Computed values

compound, system, theory, remark, result
α-cristobalite SiO2(101) with 4.9 single silanols per nm², "bis(ethylbenzene)molybdenum adsorbed, 1.63 nm² cell, gas at 10 Pa", transition-state theory on ωB97M-V//r²SCAN+rVV10, not checked against measurements, "log10 of the equilibrium fractional coverage by the intact molecule, ignoring reactions (250 °C) -4.4"
a-HfO2 (6.7 OH/nm²), "tricarbonyl(cycloheptatriene)molybdenum adsorbed, in-plane cell area 1.19 nm², pressure of the gas 10 Pa", transition-state theory on rev-vdW-DF2//r²SCAN+rVV10, not checked against measurements; one patch of a glass that a learned potential made, "log10 of the equilibrium fractional coverage by the intact molecule, ignoring reactions (250 °C) -5.8"
clean Ru(0001), "HfCl4 adsorbed on a full inhibitor layer of benzenethiol (bound by PhSH → C6H5S* + ½ H2; 1.9 per nm²), less one molecule per cell,, in-plane cell area 1.57 nm², pressure of the gas 10 Pa", transition-state theory on optB88-vdW//r²SCAN+rVV10, not checked against measurements; with estimated vibrations, "log10 of the equilibrium fractional coverage by the intact molecule, ignoring reactions (250 °C) 0.0"
clean Cu(111), "RuO4 adsorbed on a full inhibitor layer of isopropanol (bound by iPrOH → C3H7O* + ½ H2; 3.4 per nm²), in-plane cell area 1.48 nm², pressure of the gas 10 Pa", transition-state theory on rev-vdW-DF2//r²SCAN+rVV10, "not checked against measurements; the inhibitors move aside, over an unknown barrier; with estimated vibrations", "log10 of the equilibrium fractional coverage by the intact molecule, ignoring reactions (250 °C) 0.0"
clean Co(0001), "bis(ethylcyclopentadienyl)ruthenium adsorbed on a full inhibitor layer of butanal (bound by butanal → C4H7O* + ½ H2; 6.1 per nm²), less one molecule per cell,, in-plane cell area 1.47 nm², pressure of the gas 10 Pa", transition-state theory on rev-vdW-DF2//r²SCAN+rVV10, not checked against measurements; the reference layer relaxed to a lower form; with estimated vibrations, "log10 of the equilibrium fractional coverage by the intact molecule, ignoring reactions (250 °C) -10.7"
"bare NiSi(010) surface, indexed in Pnma with b as the shortest axis", "MoCl5 adsorbed on a full inhibitor layer of butanethiol (bound by BuSH → C4H9S* + H*; 4.4 per nm²), less one molecule per cell,, in-plane cell area 1.13 nm², pressure of the gas 10 Pa", transition-state theory on r²SCAN+rVV10, not checked against measurements; the reference layer relaxed to a lower form; the slab has a lower form; with estimated vibrations, "log10 of the equilibrium fractional coverage by the intact molecule, ignoring reactions (400 °C) 0.0"
clean W(110), "(cyclopentadienyl)tris(dimethylamido)zirconium adsorbed on a full inhibitor layer of butanethiol (bound by BuSH → C4H9S* + ½ H2; 6.1 per nm²), in-plane cell area 1.48 nm², pressure of the gas 10 Pa", transition-state theory on r²SCAN+rVV10, not checked against measurements; with estimated vibrations, "log10 of the equilibrium fractional coverage by the intact molecule, ignoring reactions (250 °C) -11.2"
clean Rh(111), "bis(ethylcyclopentadienyl)ruthenium adsorbed on a full inhibitor layer of (dimethylamino)trimethylsilane (bound by SiMe3(NMe2) → SiC5H14N* + ½ H2; 2.0 per nm²), in-plane cell area 0.99 nm², pressure of the gas 10 Pa", transition-state theory on optB88-vdW//r²SCAN+rVV10, not checked against measurements; crowded by its periodic images; its electronic state is in doubt; r2SCAN+rVV10's magnetism here may be an artefact; with estimated vibrations, "log10 of the equilibrium fractional coverage by the intact molecule, ignoring reactions (250 °C) -2.5"
wurtzite CoO(0001) with 5.7 bridging OH per nm² (a model of cobalt's native oxide), "MoO2Cl2 adsorbed on a full inhibitor layer of butylphosphonic acid (bound by BuPO3H2 → PC4H10O3* + H*; 2.8 per nm²), 1.40 nm² cell, gas at 10 Pa", transition-state theory on r²SCAN+rVV10, not checked against measurements; with estimated vibrations, "log10 of the equilibrium fractional coverage by the intact molecule, ignoring reactions (400 °C) -6.3"
rutile SnO2(110) with 4.7 nm⁻² terminal OH and 4.7 nm⁻² bridging OH, "MoO2Cl2 adsorbed on a full inhibitor layer of (dimethylamino)trimethylsilane (bound by SiMe3(NMe2) + H* → SiC3H9* + C2H7N; 2.3 per nm²), less one molecule per cell,, in-plane cell area 1.29 nm², pressure of the gas 10 Pa", transition-state theory on HSE06-D3(BJ)//r²SCAN+rVV10, not checked against measurements; sensitive to the slab's thickness; with estimated vibrations, "log10 of the equilibrium fractional coverage by the intact molecule, ignoring reactions (400 °C) -5.0"
bare TiN(100), "bis(ethylcyclopentadienyl)ruthenium adsorbed on a full inhibitor layer of 2,2,6,6-tetramethyl-3,5-heptanedione (enol) (bound by Hthd → C11H19O2* + ½ H2; 1.7 per nm²), 1.78 nm² cell, gas at 10 Pa", transition-state theory on r²SCAN+rVV10, not checked against measurements; its electronic state is in doubt; with estimated vibrations, "log10 of the equilibrium fractional coverage by the intact molecule, ignoring reactions (250 °C) -8.3"
amorphous Al2O3 with 7.2 OH per nm², "MoO2Cl2 adsorbed on a full inhibitor layer of octylphosphonic acid (bound by OctPO3H2 → OctPO3H2*; 4.5 per nm²), less one molecule per cell,, 1.11 nm² cell, gas at 10 Pa", transition-state theory on ωB97M-V//r²SCAN+rVV10, not checked against measurements; one patch of a glass that a learned potential made; the reference layer relaxed to a lower form; the slab has a lower form; with estimated vibrations, "log10 of the equilibrium fractional coverage by the intact molecule, ignoring reactions (400 °C) -5.5"